tetragonal SnCuAg (I4mm), under an applied pressure of 8 GPa | PET-OMat-S (machine-learned potential) | mean atomic volume 16.7 Å³/atom
SiTa (I-4m2) | SevenNet-l3i5 (machine-learned potential) | mean atomic volume 16.9 Å³/atom
tetragonal Al<sub>2</sub>Hf<sub>3</sub>Ba<sub>3</sub> (P-4m2), under an applied pressure of 6 GPa | PBEsol | mean atomic volume 24.6 Å³/atom
HfZrO4 (P21), +1.5% biaxial strain in the (010) plane | PBEsol | mean atomic volume 11.3 Å³/atom
trigonal WSiC<sub>2</sub> (P3m1), P3m1 site ordering, fraction of unlike pairs = 12% | PBEsol | mean atomic volume 11.5 Å³/atom
tetragonal AlGaN<sub>2</sub> (I4<sub>1</sub>/amd) | MACE-MPA-0 (machine-learned potential) | mean atomic volume 9.1 Å³/atom
hexagonal ZrW<sub>3</sub>S<sub>4</sub>Se<sub>4</sub> (P-6m2), biaxial ε<sub>∥</sub> = +1.2%, (0001) plane | GFN1-xTB (tight binding) (remark: doubtful: it relaxed to a cell whose proportions differ from the given one's by over 8%) | mean atomic volume 19.4 Å³/atom
monoclinic WHfO<sub>5</sub> (Pm), biaxial ε<sub>∥</sub> = +4.5%, (100) plane | MACE-MPA-0 (machine-learned potential) | mean atomic volume 15.5 Å³/atom
monoclinic BiS<sub>2</sub> (C2/m), biaxial ε<sub>∥</sub> = -1%, (001) plane | PBE+D3(BJ) | mean atomic volume 22.9 Å³/atom
Cu2GeTe3 (Imm2), +2% biaxial strain in the (100) plane | PET-OMat-S (machine-learned potential) | mean atomic volume 28.1 Å³/atom
trigonal Cd<sub>2</sub>SSe (P3m1), biaxial ε<sub>∥</sub> = +1.5%, (11-20) plane | PBE | mean atomic volume 28.6 Å³/atom
zinc blende SiGe, biaxial ε<sub>∥</sub> = -0.5%, (001) plane | LDA | mean atomic volume 20.6 Å³/atom